DFT results

According to MN12-SX, ordered KAlSe0.5S1.5 (P1, #1) has an absorption edge at α = 10 μm⁻¹ of 4.761 eV, a 589 nm reflectivity of 11.61 %, a refractive index at 589 nm of 2.034, an optical extinction coefficient at a wavelength of 589 nm of 0.000, a refractive index at 193 nm of 2.531 and an optical extinction coefficient at a wavelength of 193 nm of 1.237.